DFT results

At the optB86b-vdW level, a bilayer of GaSe-type Ga2SeTe (Te-Ga-Ga-Se from the bottom) on GaSe-type Ga2SeTe (Se-Ga-Ga-Te from the bottom) midway between AbbA BaaB and AbbA CbbC stacking (stacking sequence read from the bottom up, capital letters denote anions) (remark: not checked against measurements; sensitive to the choice of valence shells) shows an energy relative to AbbA BaaB stacking of 21.29 meV per unit cell and an interlayer spacing between the facing atomic planes of 3.600 Å.
At the r²SCAN+rVV10 level, an antiparallel bilayer of GaSe-type AlS on GaS with its upper layer shifted 7/12 of the cell's long diagonal from AbbA AccA stacking (sites lettered from the bottom, anions in capitals, strained to a common lattice, AbbA BaaB is at 1/3) (remark: not checked against measurements) shows an energy relative to AbbA BaaB stacking of 9.91 meV per unit cell, an interlayer spacing between the facing atomic planes of 3.294 Å and an electrostatic potential step (vacuum above minus below) of 32.6 mV.
At the HSE06-D3(BJ) on r²SCAN+rVV10 geometries level, a bilayer of GaSe-type Ga2SSe (S-Ga-Ga-Se from the bottom) on GaSe-type Ga2SSe (Se-Ga-Ga-S from the bottom) in AbbA CbbC stacking (sites lettered from the bottom, anions in capitals) (remark: not checked against measurements; sensitive to the layer spacing, which this method didn't relax) shows an energy relative to AbbA BaaB stacking of -3.84 meV per unit cell.